Computed values

orthorhombic rubidium palladium telluride (Rb2PdTe2) (Immm, #71); r2SCAN+rVV10; density: 5.12 g/cm³; energy above competing phases: -31 meV/atom; cohesive energy: 3.16 eV/atom
rock salt lanthanum monosulfide; r2SCAN+rVV10; density: 5.63 g/cm³; energy above competing phases: -146 meV/atom; cohesive energy: 6.12 eV/atom; states at Fermi level: 0.57 per eV per atom [observed: density = 5.75 g/cm³ (293 K), cohesive energy = 6.0961 eV per atom]
trigonal niobium indium carbide (Nb2In2C) (P-3m1, #164); r²SCAN; density: 8.10 g/cm³; energy above competing phases: 112 meV/atom; cohesive energy: 5.36 eV/atom; states at Fermi level: 0.72 per eV per atom
BaTcSi (P4/nmm); GGA-PBE; density: 4.86 g/cm³; cohesive energy: 4.75 eV/atom; states at Fermi level: 1.29 per eV per atom
monoclinic ThTe2I2 (C2/m, #12); vdW-DF3-opt2; density: 6.31 g/cm³; energy above competing phases: 4 meV/atom
hexagonal LaRu2Al3 intermetallic (P6/mmm, #191); r²SCAN; density: 6.49 g/cm³; cohesive energy: 5.11 eV/atom; states at Fermi level: 0.772 per eV per atom
tetragonal Be2La2SiO7 (P-421m, #113); r²SCAN; density: 5.11 g/cm³; energy above competing phases: 0 meV/atom; cohesive energy: 6.73 eV/atom
monoclinic bismuth manganese oxide (BiMn2O6) (C2/m, #12); r2SCAN+U; density: 6.57 g/cm³; energy above competing phases: 65 meV/atom; states at Fermi level: 0.12 per eV per atom
triclinic ordered W0.5Mo0.5O3 (P-1, #2); r2SCAN+rVV10; density: 6.35 g/cm³; energy above competing phases: 51 meV/atom; cohesive energy: 6.10 eV/atom
triclinic TiInSBr5 (P-1, #2); r2SCAN+rVV10; density: 4.33 g/cm³; energy above competing phases: 19 meV/atom; cohesive energy: 3.44 eV/atom
trigonal NiCuAl2 intermetallic (P-3m1, #164); r²SCAN; density: 5.59 g/cm³; energy above competing phases: 53 meV/atom; cohesive energy: 4.37 eV/atom; states at Fermi level: 0.27 per eV per atom
triclinic Al2GeSiSe6 (P1, #1); r2SCAN+rVV10; density: 3.90 g/cm³; energy above competing phases: 71 meV/atom; cohesive energy: 3.88 eV/atom
trigonal HeZr6Nb4Ge6 (P-31m, #162), spin-unpolarized; r²SCAN; density: 7.38 g/cm³; cohesive energy: 5.47 eV/atom; states at Fermi level: 0.727 per eV per atom
monoclinic Ca2SiO4 (dicalcium silicate) (P21/c, #14); r²SCAN; density: 3.31 g/cm³; energy above competing phases: 20 meV/atom; cohesive energy: 6.19 eV/atom [observed: Ca2SiO4 (monoclinic (belite), P21/c): density = 3.28 g/cm³]
rhombohedral lanthanum cobaltite; r²SCAN; density: 7.41 g/cm³; energy above competing phases: 7 meV/atom [observed: density = 7280 kg/m³ (298 K, theoretical density from lattice constants)]
rhombohedral ordered Cd0.6Zn0.4Cl2 (R-3m, #166); r2SCAN+rVV10; density: 3.12 g/cm³; energy above competing phases: 113 meV/atom; cohesive energy: 2.68 eV/atom